Computed values

TiSi$_{3}$O$_{8}$ in P$\bar{3}$m1, P3m1 site ordering, fraction of unlike pairs = 20% / rigid-ion Morse (force field) / energy relative to the P3m1 order with 50% unlike pairs 22.49 meV/atom
ordered Na$_{0.5}$Li$_{0.5}$S in P$\bar{6}$m2 / PW91 (remark: doubtful: it includes the strain energy of another functional's geometry) / energy relative to the P3m1 order with 50% unlike pairs 0.294 meV/atom